Rb₂Sr₂Co₂O₇ [P-31m] by r2SCAN+U -> maximum local magnetic moment 2.96 Bohr magnetons, μ_0M_s 0.00 T, FM stabilisation energy against the most favourable competing order -188 meV per magnetic atom
Cs2CuF6 [I4/mmm] by DFT-r2SCAN -> mass per unit volume 4.14 g/cc, ΔE vs. competing phases -42 meV/atom, atomisation energy per atom 3.39 eV atom⁻¹
D019 Fe3Ga [P63/mmc] by DFT-r2SCAN -> mass per unit volume 8.07 g/cc, ΔE vs. competing phases 38 meV/atom, atomisation energy per atom 4.30 eV atom⁻¹, DOS(EF) 0.49 per eV per atom
Mg₂IrSn [F-43m] by DFT-PBE -> volume per atom 17.8 Å³/atom
FePd₂Te₂ [Ibam], no spin by DFT-r2SCAN -> mass per unit volume 9.47 g/cc, atomisation energy per atom 3.59 eV atom⁻¹, DOS(EF) 0.541 per eV per atom
Mn3Sn [Cmcm] by DFT-r2SCAN -> mass per unit volume 7.09 g/cc, ΔE vs. competing phases 21 meV/atom, atomisation energy per atom 3.27 eV atom⁻¹, DOS(EF) 0.87 per eV per atom
Pa₂Pt₂Sn [Cmmm] by DFT-r2SCAN -> formation enthalpy -0.91 eV atom⁻¹
MgBe₅SiC₄ [R3m] by DFT-HSE06 -> calculated energy band gap 0.14 eV
MnGaSb2O6 [P-1] by r2SCAN+rVV10 -> formation enthalpy -1.76 eV atom⁻¹
Ni₂ZnB [C2/m] by DFT-r2SCAN -> shear modulus G 75 GPa, E 199 GPa
Fe₂O₃ [C2/c] by DFT-HSE06 -> calculated energy band gap 2.78 eV [experiment: Fe2O3 (hematite, R-3c): band gap = 2.2 eV (direct)]
BePO2F3 [I212121] by DFT-r2SCAN -> magnetic moment 0.00 μB per atom
Rb₂SnO₂ [P2₁2₁2₁] by DFT-PBE -> formation enthalpy -1.36 eV atom⁻¹
K₅I₄ [C2/m] by DFT-HSE06 -> calculated energy band gap 0.00 eV
Ag₃TaS₄ [I-43m] by DFT-r2SCAN -> formation enthalpy -0.45 eV atom⁻¹
AgPbF₆ [P4₂/m] by DFT-HSE06 -> calculated minimum direct band gap 2.14 eV